Calculated properties

Crystal & Case & Functional & Result \\
\hline
isolated system of one neutral lithium atom and one neutral gallium atom & lowest-lying state found, taken as positive with the positive pole at Ga & scalar-relativistic r2SCAN & μ at 0.07 Å separation -1.09 D; μ at 0.1 Å separation -0.95 D; μ at 0.125 Å separation -0.81 D; μ at 0.15 Å separation -0.76 D; μ at 0.2 Å separation -0.90 D; μ at 0.25 Å separation -1.14 D \\
gaseous Ti(OMe)4(NH3) & - & PBE0-D3(BJ) & magnitude of the dipole moment 0.38 D; highest occupied molecular orbital (HOMO) energy -7.06 eV; theoretical HOMO-LUMO separation 6.42 eV; ZPE 537.0 kJ/mol; standard absolute molar entropy, 298 K 578 J/(mol K); strongest infrared absorption peak, harmonic wavenumber 1142 1/cm \\
isolated system of one neutral gallium atom and one neutral molybdenum atom & lowest-lying state found, taken as positive with the positive pole at Mo & scalar-relativistic r2SCAN & μ at 1.3 Å separation 2.73 D; μ at 1.4 Å separation 2.92 D; μ at 1.5 Å separation 2.87 D; μ at 1.6 Å separation 2.76 D; μ at 1.8 Å separation 2.65 D; μ at 2 Å separation 0.89 D \\
gaseous Nb(C5Me5)(C7H7) (C7H7 has SMILES C1=CC=C[CH-]C=C1) & from the crystal with space group Pnma, 4 formula units per primitive cell, hypothetical packing copied from the Ta analogue, an ordered model of a disordered crystal & rev-vdW-DF2 & net dipole moment 2.71 D; average Nb-C bond distance 2.348 Å \\